Task: estimate the rev-vdW-DF2 result for Sn in place of one Mo atom 1.2 Å below the Si-terminated hexagonal MoSi2(10-11) surface (Sn relaxes off the site).
Answer: Δz of Sn from the topmost clean-surface atoms (positive outward) 0.04 Å, Sn displacement from the ideal lattice site 1.41 Å, minimum Sn–Si interatomic distance 2.72 Å, minimum Sn–Mo interatomic distance 3.04 Å, Bader effective charge of Sn 0.29 e and maximal displacement magnitude among host atoms 0.53 Å

Task: estimate the rev-vdW-DF2 result for substitutional Sn at the Ru site 4.2 Å below the Al/Ru-terminated RuAl(110) surface.
Answer: Δz of Sn from the topmost clean-surface atoms (positive outward) -4.14 Å, Sn displacement from the ideal lattice site 0.09 Å, minimum Sn–Al interatomic distance 2.75 Å, minimum Sn–Ru interatomic distance 2.84 Å, Bader effective charge of Sn -0.45 e and maximal displacement magnitude among host atoms 0.28 Å